We ran optPBE-vdW on Fe3Co2Sn3 (R3m) (at 3 GPa) and found that its electronic DOS in a window of about ±0.2 eV centered on the Fermi energy is 0.497 states/eV per atom, its degree of spin polarisation around E$_F$ is 23.16 % and its maximum local spin moment is 2.689 Bohr magnetons.